First-principles data

We ran HSE06 at r2SCAN's lattice on O at the As position in CuAu-I ordered InGaAs2 (In and Ga in alternate (001) planes (the real alloy is mostly random), charge +1, Cs symmetry, local vibrational mode: the 2nd highest of 2) and found that its harmonic frequency calculated in the 64-atom host supercell with one k-point is 392 1/cm.